PBEsol gives anatase TiO2 co-doped with 1 Al substituting for Ti and 1 interstitial H per 16 formula units (stress-free P1 cell, most stable atomic arrangement found, axes from the ideal anatase lattice (a ≤ b), evaluated for a single domain at 0 K with strain clamped) (remark: the same calculation in r2SCAN+rVV10 missed its lab check) an εr along b between E = −1 and +1 MV/cm of 56.5, a ΔPb from 0 to 1 MV/cm (E ∥ b) of 4.91 μC/cm2 and an energy-storage density W at E = 1 MV/cm (E ∥ b) of 2.44 J/cm³.
B2GP-PLYP-D3(BJ)//ωB97X-D3(BJ) predicts that the polar dissociation of an isolated NbF3 molecule to NbF2⁺ and F⁻ by electron impact (remark: not checked against measurements; a ground state's spin is unsure) has a thermodynamic threshold (T = 0 K) of 10.40 eV.